formula	symmetry	functional	remark	mean Mn-site bond distance (CN = 12) [Å]
MnNi2Pt2	C2/m	DFT (r2SCAN)	not the ground state	2.666
Au4Mn	C2/m	DFT-PBEsol	not the ground state	2.845